Within r2SCAN + T-matrix and Boltzmann transport, tin at the arsenic position in zinc-blende GaAs (q = +1, S = 2/2, without phonon–carrier scattering, n_def = 1×10²⁰ cm⁻³) (remark: this method missed its lab check on dopants that give free carriers; leaves out scattering by the defect's spin or reorientation; rough, as its electronic state depends on the k-points; sensitive to a small gap between the defect's levels) is found to have an average phonon-defect relaxation rate 1/τ at 0.5 THz, mass mismatch only of 0.0044 ns⁻¹, an average phonon-defect relaxation rate 1/τ at 1 THz, mass mismatch only of 0.091 ns⁻¹, an average phonon-defect relaxation rate 1/τ at 1.5 THz, mass mismatch only of 0.81 ns⁻¹, an average phonon-defect relaxation rate 1/τ at 2 THz, mass mismatch only of 6.7 ns⁻¹, an average phonon-defect relaxation rate 1/τ at 3 THz, mass mismatch only of 4.8 ns⁻¹ and an average phonon-defect relaxation rate 1/τ at 4 THz, mass mismatch only of 2.5 ns⁻¹.
Rhenium at the carbon position in 4H-SiC (P63mc, No. 186) (4H phase, Re displaced from the quasi-cubic C site on relaxation, +3 charge state, 1×10²⁰ defects per cm³, without phonon-electron scattering) was studied in r2SCAN + T-matrix and Boltzmann transport (remark: this method missed its lab check on dopants that give free carriers), where its average phonon-defect relaxation rate 1/τ at 2 THz, mass mismatch only equals 4.5 ns⁻¹, its average phonon-defect relaxation rate 1/τ at 3 THz, mass mismatch only equals 56 ns⁻¹, its average phonon-defect relaxation rate 1/τ at 4 THz, mass mismatch only equals 740 ns⁻¹, its average phonon-defect relaxation rate 1/τ at 6 THz, mass mismatch only equals 150 ns⁻¹, its average phonon-defect relaxation rate 1/τ at 8 THz, mass mismatch only equals 63 ns⁻¹ and its average phonon-defect relaxation rate 1/τ at 12 THz, mass mismatch only equals 80 ns⁻¹.
Manganese at the gallium position in cubic GaSb (q = -1, S = 5/2, without phonon–carrier scattering, n_def = 1×10²⁰ cm⁻³) was studied in r2SCAN + T-matrix and Boltzmann transport (remark: this method missed its lab check on dopants that give free carriers; leaves out scattering by the defect's spin or reorientation), where its average phonon-defect relaxation rate 1/τ at 0.5 THz, mass mismatch only equals 0.00085 ns⁻¹, its average phonon-defect relaxation rate 1/τ at 1 THz, mass mismatch only equals 0.019 ns⁻¹, its average phonon-defect relaxation rate 1/τ at 1.5 THz, mass mismatch only equals 0.30 ns⁻¹, its average phonon-defect relaxation rate 1/τ at 2 THz, mass mismatch only equals 1.1 ns⁻¹ and its average phonon-defect relaxation rate 1/τ at 3 THz, mass mismatch only equals 0.13 ns⁻¹.
As on O's site in ZnInGaO4 (R3m) (ordered model, (1 Ga + 3 Zn)-coordinated O site, charge -1, no free-carrier scattering, 1e20 defects/cm³) was studied in HSE06 (partly with r2SCAN force constants) + T-matrix and Boltzmann transport (remark: the same calculation in r2SCAN missed its lab check on dopants that give free carriers; the change in the bonds probably reaches beyond the atoms calculated; the real, disordered material conducts heat much less well), where its average phonon-defect relaxation rate 1/τ at 0.5 THz, mass mismatch only equals 0.0040 ns⁻¹, its average phonon-defect relaxation rate 1/τ at 1 THz, mass mismatch only equals 0.069 ns⁻¹, its average phonon-defect relaxation rate 1/τ at 1.5 THz, mass mismatch only equals 0.41 ns⁻¹, its average phonon-defect relaxation rate 1/τ at 2 THz, mass mismatch only equals 1.5 ns⁻¹, its average phonon-defect relaxation rate 1/τ at 3 THz, mass mismatch only equals 8.6 ns⁻¹ and its average phonon-defect relaxation rate 1/τ at 4 THz, mass mismatch only equals 24 ns⁻¹.
Lanthanum at the boron position in zinc-blende BP (q = +1, S = 1/2, La relaxed off-site, no electron-phonon scattering, defect density 1e20 cm⁻³) was studied in PBEsol (partly with r2SCAN force constants) + T-matrix and Boltzmann transport (remark: the same calculation in r2SCAN missed its lab check on dopants that give free carriers; leaves out scattering by the defect's spin or reorientation; rough, as its electronic state depends on the k-points; sensitive to a small gap between the defect's levels), where its average phonon-defect relaxation rate 1/τ at 1.5 THz, mass mismatch only equals 0.84 ns⁻¹, its average phonon-defect relaxation rate 1/τ at 2 THz, mass mismatch only equals 3.5 ns⁻¹, its average phonon-defect relaxation rate 1/τ at 3 THz, mass mismatch only equals 49 ns⁻¹, its average phonon-defect relaxation rate 1/τ at 4 THz, mass mismatch only equals 620 ns⁻¹, its average phonon-defect relaxation rate 1/τ at 6 THz, mass mismatch only equals 82 ns⁻¹ and its average phonon-defect relaxation rate 1/τ at 8 THz, mass mismatch only equals 68 ns⁻¹.
Within PBEsol (partly with r2SCAN force constants) + T-matrix and Boltzmann transport, substitutional iridium in Ge-I (uncharged, spin moment 1 μB per defect, 1e20 defects per cm³) (remark: the same calculation in r2SCAN missed its lab check; leaves out scattering by the defect's spin or reorientation; from a small supercell, whose images affect the defect strongly; the host's gap nearly or wholly closes in this functional; sensitive to a small gap between the defect's levels) is found to have an average phonon-defect relaxation rate 1/τ at 0.5 THz, mass mismatch only of 0.042 ns⁻¹, an average phonon-defect relaxation rate 1/τ at 1 THz, mass mismatch only of 1.1 ns⁻¹, an average phonon-defect relaxation rate 1/τ at 1.5 THz, mass mismatch only of 30 ns⁻¹, an average phonon-defect relaxation rate 1/τ at 2 THz, mass mismatch only of 41 ns⁻¹, an average phonon-defect relaxation rate 1/τ at 3 THz, mass mismatch only of 20 ns⁻¹ and an average phonon-defect relaxation rate 1/τ at 4 THz, mass mismatch only of 15 ns⁻¹.
Within PBEsol (partly with r2SCAN force constants) + T-matrix and Boltzmann transport, copper at the hafnium position in monoclinic HfO2 (q = -2, S = 1/2, Cu relaxed off-site, no electron-phonon scattering, defect density 1e20 cm⁻³) (remark: the same calculation in r2SCAN missed its lab check on dopants that give free carriers; leaves out scattering by the defect's spin or reorientation; the host's anharmonic force constants fit less well than usual) is found to have an average phonon-defect relaxation rate 1/τ at 1.5 THz, mass mismatch only of 0.47 ns⁻¹, an average phonon-defect relaxation rate 1/τ at 2 THz, mass mismatch only of 1.5 ns⁻¹, an average phonon-defect relaxation rate 1/τ at 3 THz, mass mismatch only of 9.0 ns⁻¹, an average phonon-defect relaxation rate 1/τ at 4 THz, mass mismatch only of 33 ns⁻¹, an average phonon-defect relaxation rate 1/τ at 6 THz, mass mismatch only of 47 ns⁻¹ and an average phonon-defect relaxation rate 1/τ at 8 THz, mass mismatch only of 42 ns⁻¹.
Manganese at the gallium position in β-Ga2O3 (octahedral Ga site, charge state +1, 3 unpaired electrons, no free-carrier scattering, 1×10²⁰ cm⁻³) was studied in HSE06 (partly with r2SCAN force constants) + T-matrix and Boltzmann transport (remark: the same calculation in r2SCAN missed its lab check on dopants that give free carriers; leaves out scattering by the defect's spin or reorientation), where its average phonon-defect relaxation rate 1/τ at 1.5 THz, mass mismatch only equals 0.019 ns⁻¹, its average phonon-defect relaxation rate 1/τ at 2 THz, mass mismatch only equals 0.070 ns⁻¹, its average phonon-defect relaxation rate 1/τ at 3 THz, mass mismatch only equals 0.36 ns⁻¹, its average phonon-defect relaxation rate 1/τ at 4 THz, mass mismatch only equals 3.1 ns⁻¹ and its average phonon-defect relaxation rate 1/τ at 6 THz, mass mismatch only equals 5.7 ns⁻¹.
Vanadium at the zinc position in wurtzite ZnO (q = +1, S = 2/2, without phonon–carrier scattering, n_def = 1×10²⁰ cm⁻³) was studied in HSE06 (partly with r2SCAN force constants) + T-matrix and Boltzmann transport (remark: the same calculation in r2SCAN missed its lab check on dopants that give free carriers; leaves out scattering by the defect's spin or reorientation; the longest shear waves are probably too slow), where its average phonon-defect relaxation rate 1/τ at 0.5 THz, mass mismatch only equals 0.00053 ns⁻¹ and its average phonon-defect relaxation rate 1/τ at 1 THz, mass mismatch only equals 0.0079 ns⁻¹.
Tungsten at the germanium position in rutile GeO2 (P42/mnm, No. 136) (N_defect = 1e20 cm^-3, charge state +2, free-carrier scattering omitted) was studied in HSE06 (partly with r2SCAN force constants) + T-matrix and Boltzmann transport (remark: the same calculation in r2SCAN missed its lab check on dopants that give free carriers), where its average phonon-defect relaxation rate 1/τ at 1.5 THz, mass mismatch only equals 0.46 ns⁻¹, its average phonon-defect relaxation rate 1/τ at 2 THz, mass mismatch only equals 1.8 ns⁻¹, its average phonon-defect relaxation rate 1/τ at 3 THz, mass mismatch only equals 24 ns⁻¹, its average phonon-defect relaxation rate 1/τ at 4 THz, mass mismatch only equals 130 ns⁻¹, its average phonon-defect relaxation rate 1/τ at 6 THz, mass mismatch only equals 46 ns⁻¹ and its average phonon-defect relaxation rate 1/τ at 8 THz, mass mismatch only equals 31 ns⁻¹.